Computed values

Task: estimate the rev-vdW-DF2 result for the reaction AlCpCl* → AlCl* + (Cp)* on Al-terminated NiAl(100).
Answer: Al-C distance in the transition state (breaking bond) 2.68 Å, magnitude of the transition state's imaginary frequency (rigid slab) 355 cm-1, net Bader charge on the adsorbate in the transition state -2.77 e and zero-point correction to the forward barrier -0.06 eV